{"compound": "Sc2Au4ZnGa", "space_group": "No. 166", "system": "(10-10) facet, thickness t = 6.6 Å", "method": "BEEF-vdW", "D(E) averaged from about 0.2 eV below to about 0.2 eV above EF [states/eV per atom]": 0.626}
{"compound": "SrPdAuAs2", "system": "thin film exposing the (100) face, thickness ≈ 9 Å, indices referred to the ordered cell, Cd substituted for the outermost Au", "method": "HISS+SOC", "D(E) averaged from about 0.2 eV below to about 0.2 eV above EF [states/eV per atom]": 0.251}
{"compound": "Zr4GeC2As", "space_group": "P-6m2", "method": "r2SCAN meta-GGA", "D(E) averaged from about 0.2 eV below to about 0.2 eV above EF [states/eV per atom]": 0.352}
{"compound": "Sc3SbSe2", "space_group": "No. 15", "system": "(010) facet, thickness t = 5.9 Å", "method": "HSE06 hybrid DFT", "D(E) averaged from about 0.2 eV below to about 0.2 eV above EF [states/eV per atom]": 0.342}